DFT results

Crystal & Case & Method & Remark & Mean Born dynamical charge of oxygen in the a direction [e] & Average Born dynamical charge of O along b [e] & Site-averaged BEC of O along c [e] \\
\hline
rock-salt ZnO with 1 Be for Zn in 16 formula units & stress-free, space group R3m, pseudocubic axes a ≤ b ≤ c & PBEsol on r2SCAN+rVV10 geometries & not checked against measurements & -2.36 & -2.36 & -2.36 \\
Hf-site co-substituted SrHfO3 perovskite (1 Zn + 2 Ta, 8-f.u. cell) & stress-free P-1 structure, most stable ordering found, pseudocubic frame with a ≤ b ≤ c & PBEsol on r2SCAN+rVV10 geometries & not checked against measurements & -2.74 & -2.72 & -2.73 \\
BaTiO3 in the perovskite structure with 2 Na and 2 Nb substituting for Ba and Ti, respectively, per 8 f.u. & Cm structure, one quasi-random supercell, no external stress, pseudo-cubic axes a, b, c from shortest to longest & PBEsol on r2SCAN+rVV10 geometries & not checked against measurements & -3.12 & -3.12 & -2.84 \\